Simulation summary

formula & space group & case & functional & remark & defect formation energy [eV] \\
\hline
LaBSiO5 stillwellite & P31 & neutral Si interstitial, 24-site supercell, all Δμ = 0 relative to the elemental phases & AM05 & doubtful: it includes the strain energy of another functional's geometry & 4.83 \\
AgPdPtMg & Pmmm & neutral Ag-on-Pt antisite, 32-site supercell, all Δμ = 0 relative to the elemental phases & DFT (PBEsol) & - & 0.24 \\
AlGa3In4Se8 & P-42m & neutral Al-on-In antisite, 32-site supercell, all Δμ = 0 relative to the elemental phases & DFT (r2SCAN) & - & 0.68 \\
RuPt2NiAl4 & I4/mmm & neutral Ru-on-Al antisite, 32-atom cell, from the pure elements & hybrid DFT (HSE06) & doubtful: it includes the strain energy of another functional's geometry & 2.33 \\